Compound; Space group; Method; Unscreened plasma energy of free electrons [eV]; Least unscreened plasma energy over polarisations [eV]; Lowest plasmon [eV]; Plasmonic quality −ε1/ε2 at 633 nm; Sunlight absorbed by an opaque piece [%]; Daylight through a 10 nm film [%]
Ti4GeN3; P63/mmc; DFT (r2SCAN); 4.33; 4.04; 16.14; 0.57; 35; 23